Simulation summary

Compound	Symmetry	Case	Functional	Remark	Result
Ca2MgTl4Al2	C2/m	-	BEEF-vdW	doubtful: it includes the strain energy of another functional's geometry	ΔHf 0.0 eV/atom
NiSnSb2	P3m1	-	SevenNet-0 (machine-learned potential)	doubtful: it relaxed to a cell whose proportions differ from the given one's by over 8%	volume per atom 29 Å3/atom
Ti2Al	I4/mmm	neutral aluminum vacancy, 27-atom cell	HISS	-	DOS within ~0.4 eV of EF 0.371 states/eV per atom
TiRuRhZn	-	film with its surfaces parallel to the (110) planes, about 8 Å thick, with Pd for the outermost Rh	DFT (r2SCAN)	doubtful	DOS within ~0.2 eV of EF 0.546 states/eV per atom
(11-20)-oriented CsO3Cl surface	R3m	9.5 Å film	r²SCAN+rVV10	-	computed minimum direct band gap 5.868 eV
ordered CaSnAs0.5P0.5	P4mm	-	BEEF-vdW	-	DOS within ~0.2 eV of EF 0.239 states/eV per atom
TaNbC	Pmc21	-	PET-OMat-S (machine-learned potential)	-	G_VRH 108.9 GPa; VRH Young's modulus 283.5 GPa; highest Γ-point phonon frequency of the simulation cell 643.9 cm^-1; ΔE_mix vs. Pnma Nb2C and Pnma Ta2C -2.485 meV/atom; Poisson's ratio (Voigt–Reuss–Hill average) 0.301; longitudinal sound velocity vl (polycrystalline) 5.842 km s⁻¹
FeNi2GeO6	R3	neutral germanium vacancy, 40-atom cell	hybrid DFT (HSE06)	-	DOS within ~0.4 eV of EF 0.038 states/eV per atom; spin polarisation near the Fermi level 99.89 %; net magnetic moment of the simulation cell (spin only) 28 Bohr magnetons; highest spin magnetic moment among all atomic sites 4.145 Bohr magnetons